Task: estimate the r2SCAN result for the (001) surface of CaC2 (I4/mmm) (6.3 Å thick).
Answer: E_surf 0.70 J m-2

Q: What does PBE give for the (100) surface of FeCoSi2 (P2_1) (4.4 Å thick)?
A: The E_surf is 2.11 J m-2.

Task: estimate the PET-MAD-S 1.6 (machine-learned potential) result for the (110) surface of MgAg2Al (Fm-3m) (6.9 Å thick).
Answer: E_surf 0.94 J m-2

Task: estimate the PET-MAD-S 1.6 (machine-learned potential) result for the (11-20) surface of CuPt-ordered Ga2AsSb (R3m) (4.2 Å film).
Answer: E_surf 0.48 J m-2